clean Ge(001)-2×1, strained by −3.0% in its plane, neutral Si atom on Ge's site, 1.20 nm² cell
functional: HSE06-D3(BJ)//r²SCAN+rVV10
remark: r2SCAN+rVV10 missed its lab check
segregation energy from the ninth atomic layer to the sixth atomic layer (negative if favourable): 0.01 eV

H-covered Si(001)-2×1, strained by −1.5% in its plane, neutral Sb atom on Si's site, 2.29 nm² cell
functional: RPBE//r²SCAN+rVV10
remark: r2SCAN+rVV10 missed its lab check; a state is metallic, and so sensitive to the k-mesh
segregation energy from the ninth atomic layer to the sixth atomic layer (negative if favourable): -0.02 eV
segregation energy from the ninth atomic layer to the top atomic layer, with that site's H gone to the gas as ½ H2 (negative if favourable): -1.37 eV

clean Si(001)-2×1, strained by −1.5% in its plane, neutral C atom on Si's site, 2.29 nm² cell
functional: rev-vdW-DF2//r²SCAN+rVV10
remark: r2SCAN+rVV10 missed its lab check
segregation energy from the ninth atomic layer to the sixth atomic layer (negative if favourable): -0.06 eV

Si(001)-(2×1):H at +1.5% in-plane strain, neutral Sn atom on Si's site, 2.44 nm² cell
functional: HSE06-D3(BJ)//r²SCAN+rVV10
remark: r2SCAN+rVV10 missed its lab check
segregation energy from the ninth atomic layer to the sixth atomic layer (negative if favourable): -0.02 eV